Within HSE06 hybrid DFT, a (100)-oriented Na3Fr2Br5 surface (C2/m) (13.2 Å film) is found to have an ionization energy of 6.2 eV. a (110)-oriented VZr2N2 surface (C2/m) (4.1 Å film) was studied in r2SCAN meta-GGA, where its mean distance to the nearest neighbour equals 2.004 Å, its distance between the film's outermost nuclei equals 3.529 Å and its shortest distance between two atoms equals 1.920 Å. Within DFT (PBEsol), Mo3NbC4 (Fmm2) is found to have a calculated band gap of 0.0 eV. Within r2SCAN+rVV10, the (11-20) surface of Mo2CoNiSi2 (R3m) (7.7 Å film) is found to have a surface energy of 2.2 J/m2. The Sb_Ge defect (site 1 of 3) in HfPt3La2Ge4 (C222) (1 in 12) was studied in r2SCAN meta-GGA, where its substitution energy equals 0.6 eV. Within r2SCAN+rVV10, Si substituting for Se in 1T-SnSe2 (P-3m1) (1 in 18) is found to have a substitution energy of 2.6 eV. Within HSE06 hybrid DFT, Be substituting for Ge in rutile GeO2 (P42/mnm) (1 in 8) (remark: doubtful: it includes the strain energy of another functional's geometry) is found to have a substitution energy of 4.4 eV. Ge substituting for Si (5-fold site) in Ca2Pd4SnSi3 (P-4m2) (1 in 12) was studied in r2SCAN meta-GGA, where its substitution energy equals 0.2 eV. The Ca_Hg defect in tiemannite (mercury selenide) (1 in 16) was studied in DFT (PBEsol), where its calculated gap between filled and empty levels equals 0.000 eV. Within HSE06 hybrid DFT, Zr8NO3 (C2/m) is found to have a density of states within about 0.4 eV of the Fermi level of 0.271 states/eV per atom. P substituting for Se (next to 1 Ag and 3 Pt) in Pt2AgSe4 (P2/m) (1 in 16) was studied in MACE-MPA-0 (machine-learned potential), where its substitution energy equals 0.0 eV. Within rVV10, a neutral S vacancy (site 1 of 4) in TiSnS4 (P-3m1) (36-atom cell, from the pure elements) is found to have a defect formation energy of 1.7 eV. B2 PdAl (Pm-3m) was studied in PET-OMAD-S (machine-learned potential), where its shear modulus (Hill average) equals 53.39 GPa, its Young's modulus (Hill average) equals 143.5 GPa, its elastic constant C11 equals 190.7 GPa, its elastic constant C12 equals 134.9 GPa, its elastic constant C44 equals 82.28 GPa and its Poisson's ratio (Hill average) equals 0.344. Within DFT (PBEsol), magnesium cyanamide (MgCN2) (I-42d) is found to have a calculated band gap of 4.1 eV. InCu2BaSeS3 (Cm) was studied in MACE-MPA-0 (machine-learned potential), where its volume equals 24 Å³/atom. In substituting for Au in AuCuAl (Ama2) (1 in 12) was studied in r2SCAN+SOC (remark: doubtful: it includes the strain energy of another functional's geometry), where its substitution energy equals 1.0 eV. The Mg_Ni defect in Ni2ZrSi2 (I4/mmm) (1 in 10) was studied in PET-OMat-S (machine-learned potential), where its substitution energy equals 1.7 eV. Within HSE06 hybrid DFT, HfMg2GeO6 (R3) is found to have a density of 6.277 g/cm³, a mean distance to the nearest neighbour of 1.949 Å, a lattice constant a of 5.123 Å, a lattice constant c of 13.82 Å, a mean distance from Ge to its 6 nearest neighbours of 1.919 Å and a mean distance from Hf to its 6 nearest neighbours of 2.078 Å. Within PBEsol+DMFT, a (001)-oriented Pd2Co surface (Immm) (12.1 Å film) is found to have a largest lasting moment of a d shell in the paramagnet of 1.906 μB and a largest instantaneous moment of a d shell of 2.013 μB. Within HISS, a (100)-oriented In4PAs3 surface (Pmn2_1) (8.5 Å film) is found to have a calculated band gap of 1.8 eV. Within OFR2, In substituting for Ag in MoPd9Ag2 (P4/mmm) (1 in 4) is found to have a density of states within about 0.4 eV of the Fermi level of 0.913 states/eV per atom. YGaSe2 (R-3m) was studied in B3LYP, where its calculated widest gap near the Fermi level equals 1.650 eV and its calculated gap between filled and empty levels equals 1.650 eV. The As_O defect (4-fold site) in hexagonal yttrium oxide (P-3m1) (11.1% As) was studied in MS-PBEl, where its net spin moment of the cell equals 1 μB and its largest spin moment on one atom equals 0.262 μB. Au5Ti3 (P4/mmm) was studied in MACE-MPA-0 (machine-learned potential), where its bulk modulus equals 158 GPa. Within PET-OMat-S (machine-learned potential), Al4InTi3N8 (P3m1) is found to have a volume of 12 Å³/atom. a (001)-oriented MoTaB surface (Cmcm) (7.9 Å film) was studied in r2SCAN+rVV10+SOC, where its density of states within about 0.2 eV of the Fermi level equals 0.627 states/eV per atom. GaCd2CuTe2S2 (C2) was studied in HSE06 hybrid DFT, where its hole mass (harmonic mean over directions) equals 0.385 m_e and its energy of mixing from CuCd2GaTe4 and CuCd2GaS4 in the I-42m structure equals 28.91 meV/atom. Within r2SCAN+SOC, the Nb_Ti defect (14-fold site) in SnTi2 (P6_3/mmc) (1 in 24) (remark: doubtful: it includes the strain energy of another functional's geometry) is found to have a substitution energy of 0.1 eV. Within DFT (PBEsol), the Pb_Ti defect (site 3 of 5) in Cr2Ti5C2N5 (R3m) (6.67% Pb) is found to have a density of states within about 0.4 eV of the Fermi level of 0.456 states/eV per atom, a spin polarisation near the Fermi level of 14.69 %, a net spin moment of the cell of 11.35 μB and a largest spin moment on one atom of 1.852 μB. a (10-10)-oriented Ti2CSb surface (P6_3/mmc) (5.6 Å film) was studied in r2SCAN meta-GGA, where its density of states within about 0.2 eV of the Fermi level equals 0.772 states/eV per atom. The Ni_Co defect in CoFe2Ge (F-43m) (1 in 8) was studied in SevenNet-0 (machine-learned potential), where its substitution energy equals 0.0 eV. The (11-20) surface of MgPb2S2Se (P-3m1) (8.1 Å film) was studied in DFT (PBEsol), where its electron affinity equals 3.4 eV.